Computed values

1. baddeleyite-type hafnium dioxide, complex of substitutional tin on the hafnium site and substitutional tin on the hafnium site, minimum-energy configuration at every charge state: DD-r2SCAN (remark: not checked against measurements) relaxation volume in charge state 0 0.2 Å³, strain derivative of the formation energy in charge state 0 under tensile biaxial strain in the (001) plane 76 meV/%, strain coefficient of the formation energy for uniaxial stress along [100], tension positive, charge state q = 0 1 meV/%
2. 4H-SiC in P63mc, C on Si's site next to P on Si's site, in its lowest form at each charge: HSE06 (remark: not checked against measurements) trace of the relaxation volume tensor for q = -1, E$_{F}$ at the VBM -7.0 Å³, relaxation volume of the defect with charge -1, electron chemical potential at the CBM -7.4 Å³, dΔE_f/dε for (001) in-plane biaxial strain (positive in tension), q = -1, ε$_{F}$ = 0 at the VBM 139 meV/%, lowest slope of formation energy vs. tensile strain among defect orientations, uniaxial stress along [100], charge -1, Fermi level at the valence band maximum -19 meV/%, maximum strain derivative of the defect formation energy over orientations, uniaxial tension along [100], charge state -1, Fermi level at the VBM 175 meV/%